Computed values

- amorphous InGaZnO4 (cooled at 3 K/ps), O atom (bonded to 2 In, 1 Ga and 1 Zn; 3.35 Å from the defect) at an O vacancy (charge 0; the missing O was bonded to 1 In, 1 Ga and 1 Zn; nearest metals Ga at 1.5 Å, Zn at 1.8 Å, In at 1.8 Å, In at 3.4 Å and Zn at 3.4 Å): r2SCAN (remark: not checked against measurements; a learned potential made the glass; with the core hole its sign may differ) initial-state O 1s binding-energy shift (relative to its element's mean in the defect-free film) 0.19 eV, initial-state O 1s binding-energy shift (relative to the same atom without the defect) -0.29 eV